Simulation summary

compound, case, functional, remark, result
hexafluoroacetylacetone (enol) adsorbed on amorphous SiO2 with 4.1 Si-CH3 per nm², "coverage 0.69 per nm², reacted: C6H5O2F6 (with CH3 from the surface, on Si)", r2SCAN+rVV10, "not checked against measurements; one small patch, and a learned potential made the glass; other products may be lower", reactive adsorption energy from the gas (negative if exothermic) -1.58 eV
amorphous InGaZnO4 of low density (5.24 g/cm³), metal with a share of the trapped electrons at interstitial H (charge -1; with two electrons trapped on metals), LAK on r2SCAN geometries, such values missed their lab check; a learned potential made the glass; some sites may ionize in a larger cell; most sites include a lasting rearrangement of the glass; most sites are probably less stable than at charge +1, size of the quadrupole coupling C_Q of ⁶⁷Zn (mean over 4 sites where that is Zn) 23.9 MHz; size of the quadrupole coupling C_Q of ⁶⁷Zn (lowest of 4 sites where that is Zn) 10.7 MHz; size of the quadrupole coupling C_Q of ⁶⁷Zn (highest of 4 sites where that is Zn) 42.4 MHz; scatter (1σ) of the size of the quadrupole coupling C_Q of ⁶⁷Zn (over 4 sites where that is Zn) 13.3 MHz